Simulation summary

crystal  symmetry  system  method  work function φ [eV]
Ca₃IrAl₃Si₂  -  slab model of the (101̄0) surface, slab thickness of about 12 Å, indexed in the ordered cell, Ca atoms nearest the surface replaced with Mg  HSEsol+SOC  4.1
LaTiAlGe2  I-4m2  (100) surface, 6.1 Å film  r2SCAN+SOC  4.0